Formula, Space group, Case, expt., Method, Remark, Result
selenium dioxide, Pmc2_1, -, -, HSE06+D3, doubtful: two programs disagree under rev-vdW-DF2, c-axis lattice parameter 7.803 Å
AuZnRbTe2, Cmme, +1.2% biaxial strain in the (010) plane, -, HSE06, -, mean atomic volume 35 Å3/atom
NbSc2B6, P6/mmm, -, -, rSCAN, -, calculated bandgap energy 0.0 eV
SbNS2F6, C2/m, -, -, HSE06+D3, -, calculated bandgap energy 3.6 eV
Fe3C2, Cmcm, -, -, PBEsol, -, mean atomic volume 8 Å3/atom
Au5Si, Amm2, -, -, v2-sregTM, -, electronic DOS in a window of about ±0.2 eV centered on the Fermi energy 0.301 states/eV per atom
TiNi5Cu2, I4/mmm, -1.6% biaxial strain in the (001) plane, -, r2SCAN+rVV10, -, E_strained − E_unstrained 3.682 meV/atom; mean in-plane stress σ∥ (positive = tensile) -3.362 GPa
Co6Pd, C2/m, -, -, PET-OMat-S (machine-learned potential), -, mean atomic volume 12 Å3/atom
GaTl2Cs3O6, C2/m, +0.75% biaxial strain in the (010) plane, -, PBEsol, -, calculated lowest direct bandgap 1.284 eV
Al4PtCoRh2, R-3m, +2% biaxial strain in the (0001) plane, -, r²SCAN, -, electronic DOS in a window of about ±0.2 eV centered on the Fermi energy 0.221 states/eV per atom; spin polarization near the Fermi level 33.70 %; max. atomic spin moment ms 1.382 μB
Ba3P2O2Te6, P-3m1, -, -, PBEsol, -, mean atomic volume 33 Å3/atom
TiGeSe, P4/nmm, +1% uniaxial strain along [100], -, r²SCAN, -, c-axis lattice parameter 7.879 Å; density 6.426 g/cm3; nearest-neighbor distance averaged over all atoms 2.662 Å; shortest center-to-vertex distance in the Ti coordination polyhedron 2.715 Å; maximum first-shell Ti–neighbour separation r_max 2.828 Å; avg. transverse strain εT -0.247 %
Hg2Ge2PAs3, C2, C2 order with 42% unlike pairs, -, LDA, doubtful: it includes the strain energy of another functional's geometry, formation energy from the elements 0.0 eV per atom
tin monosulfide, P2_1/m, -, "SnS (orthorhombic, Pnma): hole mass = 0.95 m_e (density-of-states)", optB88-vdW, -, hole eff. mass (directional harmonic avg.) 0.160 m0
SnTaTi2, P4_2/mmc, -, -, r²SCAN, -, density 9.068 g/cm3; nearest-neighbor distance averaged over all atoms 2.687 Å; unit-cell edge length a 5.229 Å; c-axis lattice parameter 5.297 Å; average Ta-site bond length (14 nearest neighbors) 3.046 Å
SnInCu2, Pmmn, started as Pmmn, -, MS1, -, electronic DOS in a window of about ±0.2 eV centered on the Fermi energy 0.332 states/eV per atom